Calculated properties

gaseous CHF2CF2CH2F, name: 1,1,2,2,3-pentafluoropropane
functional: r2SCAN-D4//ωB97X-D3(BJ)
adiabatic ionization potential: 10.80 eV